{"compound": "Cs2AsBr5", "space_group": "I4mm, tetragonal", "method": "BLYP", "bulk modulus [GPa]": 6}
{"compound": "Ba3Cd3SbAs2H3", "space_group": "R3, rhombohedral", "method": "HSEsol", "bulk modulus [GPa]": 45}
{"compound": "WTi3C4", "space_group": "Amm2, orthorhombic", "method": "GGA-PBEsol", "bulk modulus [GPa]": 193}
{"compound": "LiAuH2", "space_group": "R-3m, rhombohedral", "method": "PBEsol+D3", "bulk modulus [GPa]": 53}
{"compound": "InGaNSb", "space_group": "Pmn21, orthorhombic", "method": "GGA-PBEsol", "bulk modulus [GPa]": 76}
{"compound": "Ba2Cu2O3", "space_group": "C2/m, monoclinic", "method": "MACE-MPA-0+D3(BJ) (machine-learned potential)", "bulk modulus [GPa]": 45}
{"compound": "Cu2MgSnS2Se2", "space_group": "C2, monoclinic", "method": "SevenNet-l3i5 (machine-learned potential)", "bulk modulus [GPa]": 59}
{"compound": "Lu4Te5S", "space_group": "Pm", "method": "GGA-PBEsol", "bulk modulus [GPa]": 34}
{"compound": "NbW2AlN4", "space_group": "P3m1, trigonal", "method": "PET-OMat-S (machine-learned potential)", "remark": "doubtful: the cell is unstable against strain in DFT", "bulk modulus [GPa]": 237}
{"compound": "Pt9Al2In", "space_group": "P-3m1, trigonal", "method": "GGA-PBEsol", "bulk modulus [GPa]": 245}
{"compound": "Rb4H4TeS3", "space_group": "Cm", "method": "r²SCAN", "bulk modulus [GPa]": 15}
{"compound": "LiYPtSn", "space_group": "F-43m, cubic", "method": "PET-OMAD-S (machine-learned potential)", "bulk modulus [GPa]": 98}